Computed values

With DFT-PBEsol, we obtain for CaCuSi2 (space group P63/mmc) a volume of 17.9 Å³/atom. Calculations on CsCu3SSe (space group P3m1) with DFT (r2SCAN) yield a lattice constant a of 5.314 Å, a lattice constant c of 6.986 Å, a density of 4.225 g/cm³ and a mean distance to the nearest neighbour of 2.415 Å. With MACE-MPA-0 (machine-learned potential), we obtain for NbSi (space group Cmcm) an energy of formation of -0.59 eV/atom. With r2SCAN+rVV10, we obtain for LiIn4F5 (space group I4/m) an energy of formation of -2.08 eV/atom.